- ZrPtSi$_2$ in Pmn2$_1$, (100) surface, 4.1 Å film: PBEsol surface energy γ 1.5 J/m²
- tantalum nitride (TaN) in P$\bar{6}$m2, (11$\bar{2}$0) surface, 4.4 Å film: r2SCAN (remark: doubtful: it includes the strain energy of another functional's geometry) surface energy γ 3.5 J/m²
- orthorhombic nickel monosilicide in Pnma, (100) surface, 7.7 Å film: SevenNet-l3i5 (machine-learned potential) surface energy γ 1.9 J/m²
- Zn$_2$CdO$_3$ in Cmc2$_1$, (100) surface, 15.4 Å film: PBE surface energy γ 0.8 J/m²
- Sr2AgO4 in I4/mmm, (001) surface, 6.2 Å film: AM05 (remark: doubtful: the reference from which the result counts may be unsound) surface energy γ 0.7 J/m²
- delta-titanium nitride, (110) surface, 4.5 Å film: PET-OMAD-S (machine-learned potential) surface energy γ 3.2 J/m²
- WNi$_4$ in I4/m, (001) surface, 5.3 Å film: PBE surface energy γ 2.7 J/m²
- YAuZn$_4$ in P6/mmm, (11$\bar{2}$0) surface, 8.8 Å film: PBE surface energy γ 1.0 J/m²
- Zn$_5$S$_4$Te in I$\bar{4}$m2, (100) surface, 5.9 Å film: r2SCAN+D3(BJ) (remark: doubtful: it includes the strain energy of another functional's geometry) surface energy γ 0.6 J/m²
- B20 manganese monosilicide, (001) surface, 8.9 Å film: r2SCAN (remark: doubtful: it includes the strain energy of another functional's geometry) surface energy γ 1.8 J/m²
- VW3 in Cmmm, (010) surface, 4.4 Å film: r2SCAN surface energy γ 3.4 J/m²
- Ti$_2$Mo$_2$CN in I$\bar{4}$m2, (100) surface, 4.2 Å film: r2SCAN surface energy γ 1.9 J/m²
- Ni$_2$GeSi in P2$_1$/m, (001) surface, 5.8 Å film: PET-OMat-S (machine-learned potential) surface energy γ 1.2 J/m²
- bcc indium, (001) surface, 7.4 Å film: LDA (remark: doubtful: it includes the strain energy of another functional's geometry) surface energy γ 0.6 J/m² [measured: In (I4/mmm): mean surface energy 0.63 J/m² (generally measured just below the melting point)]
- HfWO4 in I-4m2, (100) surface, 8.1 Å film: MACE-MPA-0 (machine-learned potential) surface energy γ 0.8 J/m²
- Al$_2$PAs in R3m, (11$\bar{2}$0) surface, 5.9 Å film: PW91 (remark: doubtful: it includes the strain energy of another functional's geometry) surface energy γ 0.9 J/m²
- NbMo$_2$ in P$\bar{3}$m1, (10$\bar{1}$0) surface, 10.5 Å film: WC (remark: doubtful: it includes the strain energy of another functional's geometry) surface energy γ 2.7 J/m²
- Fe$_2$PtPd in Pmmm, (110) surface, 6.5 Å film: PBEsol surface energy γ 2.0 J/m²
- chalcopyrite CuInSe2 in I-42d, (110) surface, 6.1 Å film: PBEsol surface energy γ 0.4 J/m²
- CuPt-ordered In$_2$AsSb, (11$\bar{2}$0) surface, 4.5 Å film: PBEsol surface energy γ 0.4 J/m²
- AlVC$_2$ in P6$_3$mc, (10$\bar{1}$0) surface, 11.4 Å film: PET-OMat-S (machine-learned potential) surface energy γ 1.7 J/m²
- ZrO2 in Pca21, (100) surface, 5.3 Å film: PBEsol (remark: doubtful: it includes the strain energy of another functional's geometry) surface energy γ 1.3 J/m² [measured: ZrO2 (phase not stated): mean surface energy 0.6 J/m²]
- titanium dioxide(B) in C2/m, (001) surface, 12.7 Å film: Buckingham (force field) surface energy γ 1.0 J/m² [measured: TiO2 (rutile, P42/mnm): mean surface energy 2.2 J/m² (surface enthalpy)]
- chromium tantalate (CrTaO$_4$) in Cmmm, (100) surface, 13.0 Å film: PET-OMat-S (machine-learned potential) surface energy γ 1.8 J/m²